Computed values

Compound & Space group & Case & Method & Remark & Result \\
\hline
rhodium monosilicide (RhSi) & Pnma & Ir$_{i}$ migration, b is the shortest and c the longest lattice vector & r2SCAN & - & Bader charge of Ir (at the transition state) -1.34 e; magnetic moment of Ir (at the transition state) 0 μB; relaxation volume (at the transition state) 20.5 Å³; shortest Ir-Si distance (at the transition state) 2.24 Å; shortest Ir-Rh distance (at the transition state) 2.55 Å \\
interstitial Ir atom in porous organosilicate glass (SiCOH) with two methyls per three Si atoms & - & q = +1 e, averaged over the simulation cells & r2SCAN & the glass is a bond-switching model; a saddle is unconfirmed & Bader charge of Ir (at the transition state of migration) 0.34 e; net spin moment (at the transition state of migration) 0.0 μB; distance from Ir to its nearest atom (at the transition state of migration) 1.56 Å; strain energy of the glass (at the transition state of migration) 7.66 eV \\
Ir_i in amorphous Ta$_{2}$O$_{5}$ & - & q = 0 e, averaged over the simulation cells & r2SCAN & a learned potential made the glass & Bader charge of Ir (at the transition state of migration) 0.29 e; net spin moment (at the transition state of migration) 1 μB; distance from Ir to its nearest atom (at the transition state of migration) 1.95 Å; strain energy of the glass (at the transition state of migration) 2.20 eV \\
Ir_i in amorphous LaAlO$_{3}$ & - & charge state +2, averaged over the lowest-energy site in each cell & r2SCAN & a learned potential made the glass & Bader charge of Ir 0.83 e; net spin moment 1 μB \\
Ir_i in amorphous GeS$_{2}$ & - & q = +1 e, averaged over the simulation cells & r2SCAN & a learned potential made the glass; the guest binds to a flaw of the glass in some cells & Bader charge of Ir (at the start of migration) 0.04 e; net spin moment (at the start of migration) 0.0 μB; distance from Ir to its nearest atom (at the start of migration) 2.34 Å; strain energy of the glass (at the start of migration) 2.75 eV \\
molybdenum monophosphide (MoP) & P$\bar{6}$m2 & Ir$_{i}$ migration & r2SCAN & - & Bader charge of Ir (in the lowest state) -1.19 e; magnetic moment of Ir (in the lowest state) 0 μB; relaxation volume (in the lowest state) 23.2 Å³; shortest Ir-P distance (in the lowest state) 2.14 Å; shortest Ir-Mo distance (in the lowest state) 2.63 Å \\
titanium mononitride (TiN) & Fm$\bar{3}$m & Ir interstitial & r2SCAN & - & Bader charge of Ir 0.00 e; magnetic moment of Ir 0 μB; relaxation volume 26.6 Å³; shortest Ir-N distance 1.95 Å; shortest Ir-Ti distance 2.14 Å \\